According to WC, Ti<sub>2</sub>Zr<sub>3</sub>Al (space group P4/mmm, tetragonal) has a formation energy of -0.10 eV/atom.
According to r2SCAN+D3(BJ)-ATM, Al<sub>4</sub>PSb<sub>3</sub> (space group P-4m2, tetragonal) has a formation energy of -0.31 eV/atom.
According to N12, Cd2Hg2SeTe3 (space group Pmm2) has a formation energy of -0.28 eV/atom.
At the r2SCAN meta-GGA level, NbPbO<sub>3</sub> (space group Pm-3m, cubic) shows a formation energy of -2.17 eV/atom.
According to DFT (PBEsol), NbV<sub>3</sub>C<sub>2</sub>N<sub>2</sub> (space group Pmm2, orthorhombic) has a formation energy of -0.71 eV/atom.
At the DFT (PBEsol) level, ZnSrCl<sub>4</sub> (space group I4<sub>1</sub>/a, tetragonal) shows a formation energy of -1.88 eV/atom.
According to DFT-LDA, Pd<sub>3</sub>WTi<sub>4</sub> (space group P4/mmm, tetragonal) (remark: doubtful: it includes the strain energy of another functional's geometry) has a formation energy of -0.41 eV/atom.
At the r2SCAN meta-GGA level, ZnCdCa<sub>2</sub>Se<sub>2</sub>S<sub>2</sub> (space group C2, monoclinic) shows a formation energy of -1.42 eV/atom.
According to DFT (PBEsol), BiTeO (space group I4/mmm, tetragonal) has a formation energy of -0.69 eV/atom.
At the optB88-vdW level, ZnRh<sub>4</sub>La<sub>2</sub>Ge<sub>3</sub> (space group P-4m2, tetragonal) (remark: doubtful: it includes the strain energy of another functional's geometry) shows a formation energy of -0.83 eV/atom.
According to rMS-RPBEl, NiPtCo<sub>2</sub> (space group I4/mmm, tetragonal) (remark: doubtful: it includes the strain energy of another functional's geometry) has a formation energy of -0.12 eV/atom.
At the AM05 level, Ag<sub>2</sub>TeS (space group Cmc2<sub>1</sub>, orthorhombic) shows a formation energy of 0.06 eV/atom.